Q: What does DFT-r2SCAN give for an O vacancy near the interface of HfO2/SiO2 on Si(001) (model 2) (0.6 Å into the amorphous SiO2 from interface 3, the second interface of SiO2 with HfO2, at a site bonded to 1 Hf + 1 Si) (remark: one site in one model; one charge is only metastable; a nearby site is lower; a lower state of another sort isn't counted; the same calculation in HSE06 missed its lab check)?
A: The E<sub>t</sub> − E<sub>v</sub> (+2/+1), Si is -0.36 eV and the E<sub>t</sub> − E<sub>v</sub> (+2/0), Si is -0.30 eV.

Task: estimate the DFT-r2SCAN result for interstitial H near the interfaces of the ZrO<sub>2</sub>/SiO<sub>2</sub> stack on Si(001) (4.9 Å into the amorphous ZrO2 from interface 2, the first interface of SiO2 with ZrO2, bonded to 1 O at charge +1, bonded to 3 Zr at charge -1) (remark: one site in one model; one charge is only metastable; the same calculation in HSE06 missed its lab check).
Answer: E<sub>t</sub> − E<sub>v</sub> (+1/-1), Si -0.01 eV

Q: What does TASK give for interstitial Si near the interface of SiO2 on Si(001) (model 3) (2.3 Å into the amorphous SiO2 from interface 1, bonded to 2 O + 2 Si at charge +2, bonded to 3 Si at charge -2) (remark: one site in one model; one charge is only metastable; its depth differs with its charge; the same calculation in HSE06 missed its lab check)?
A: The E<sub>t</sub> − E<sub>v</sub> (-1/-2), Si is 2.08 eV.

Q: What does DFT-HSE06 give for an O vacancy near the interface of Hf<sub>0.5</sub>Zr<sub>0.5</sub>O<sub>2</sub>/SiO<sub>2</sub> on the (001) surface of Si (2.7 Å into the amorphous Hf0.5Zr0.5O2 from interface 2, the first interface of SiO2 with Hf0.5Zr0.5O2, at a site bonded to 1 Hf + 2 Zr) (remark: one site in one model; a metastable level; includes a wider rearrangement of the stack; not converged with the cell's size; a lower structure may be missing; this method missed its lab check)?
A: The E<sub>t</sub> − E<sub>v</sub> (+2/+1), Si is 1.09 eV, the trap depth below the Si conduction band, +2/+1 transition is 0.04 eV, the E<sub>t</sub> − E<sub>v</sub> (+2/+1), a-SiO<sub>2</sub> is 4.56 eV, the thermodynamic transition level (+2/+1), energy below the conduction band minimum of amorphous SiO<sub>2</sub> is 2.91 eV, the E<sub>t</sub> − E<sub>v</sub> (+2/+1), a-Hf<sub>0.5</sub>Zr<sub>0.5</sub>O<sub>2</sub> is 4.23 eV and the thermodynamic transition level (+2/+1), energy below the conduction band minimum of amorphous Hf<sub>0.5</sub>Zr<sub>0.5</sub>O<sub>2</sub> is 1.08 eV.